compound; case; functional; remark; binding energy Eb of the silicon 2p3/2 level with respect to the vacuum level of the surface without adsorbates (calibrated to one measured line) [eV]; Si 2p3/2 core-level shift with respect to the substrate line [eV]; initial-state contribution to the Si 2p3/2 core-level shift relative to the substrate peak [eV]; ΔBE_final(Si 2p3/2) vs. substrate peak [eV]
dried a-SiO2 with strained, exposed Si atoms and 1.4 free OH groups per nm²; "surface Si atom (bonded to 4 O, and to C of the adsorbate; 1.4 Å below the adsorbate-free surface's top heavy atom) beside intact adsorbed (2,4-dimethylpentadienyl)(ethylcyclopentadienyl)ruthenium, surface coverage 0.69 nm⁻²"; r2SCAN ΔSCF on r2SCAN+rVV10 geometries; "its lab check passed, but had no case like this; one small patch, and a learned potential made the glass; the surface is metastable, as it has a lower form"; 108.38; -0.43; 0.30; -0.73
clean Si(100)-p(2×2) surface with asymmetric dimers; "surface Si atom (bonded to 3 Si, and to N of the adsorbate; 0.2 Å below the adsorbate-free surface's top heavy atom) beside intact adsorbed SiMe3(NHSiMe3), surface coverage 0.85 nm⁻²"; r2SCAN ΔSCF on r2SCAN+rVV10 geometries; "its lab check passed, but had no case like this; at best metastable, as a reacted form is lower"; 105.12; 0.87; 0.82; 0.05